Simulation summary

* Sr₂HfSnO₆ (I4/m): GGA-PBE m_e* 0.38 m0
* SnSi5Ge6 (Cm), +2.4% uniaxial strain along [100], other dimensions held: GFN1-xTB (tight binding) (remark: doubtful: the gap is so narrow that the bands may be inverted) m_e* 0.28 m0
* TiSiC₂ (P6₃mc): GGA-PBEsol m_e* 0.36 m0
* RbKLu2S4 (C2/m): GGA-PBE (remark: doubtful) m_e* 0.53 m0
* BiSbSTe₂ (R3m), (0001) plane strained biaxially by -1%: DFT-LDA m_e* 0.17 m0
* insoluble anhydrite (calcium sulfate), +1.6% strain along the [100] axis, no transverse cell relaxation: DFT-LDA m_e* 0.53 m0
* wurtzite cadmium sulfide (P6₃mc): GGA-PBE m_e* 0.12 m0; vs measured: electron mass 0.21 m_e (wurtzite, 300 K)
* InGaAl₂Sb₄ (P4̄m2), -2% axial strain in the [110] direction: GGA-PBE (remark: doubtful: the gap is so narrow that the bands may be inverted) m_e* 0.03 m0
* HfZr2TiSe8 (P-4m2): PBEsol+U (remark: doubtful: the gap is so narrow that the bands may be inverted) m_e* 0.43 m0
* In₃Ga₂P₄As (R3m), +0.75% axial strain in the [0001] direction: GGA-PBE (remark: doubtful: the gap is so narrow that the bands may be inverted) m_e* 0.03 m0
* Mg₂Zn₃STe₄ (Cm): GGA-PBE m_e* 0.13 m0
* GeSi₂O₆ (C222): PBE+D3(BJ) m_e* 0.55 m0
* Sr2CdWO6 (Imm2): DFT-LDA (remark: doubtful) m_e* 1.93 m0
* Al6P2As3Sb (Cm): GGA-PBEsol m_e* 0.32 m0
* Pt₄SeS₇, atomically thin sheet, in-plane ε_xx = ε_yy = +0.5%: GGA-PBE m_e* 0.76 m0
* H₄MnO₂Br₂ (C2/m), +3% strain along the [010] axis, no transverse cell relaxation: r²SCAN+rVV10 (remark: not the ground state; doubtful) m_e* 1.90 m0